W_Ga near the a-Al<sub>2</sub>O<sub>3</sub>/a-InGa<sub>3</sub>Zn<sub>2</sub>O<sub>8</sub> interface, a-InGa<sub>3</sub>Zn<sub>2</sub>O<sub>8</sub> side of interface 1, d = 6.3 Å
functional: DFT-HSE06
remark: one site in one model; one charge is only metastable; the glass itself may hold the carrier; this method missed its lab check
defect level (+2/+1) above E<sub>V</sub> of a-InGa<sub>3</sub>Zn<sub>2</sub>O<sub>8</sub>: 3.13 eV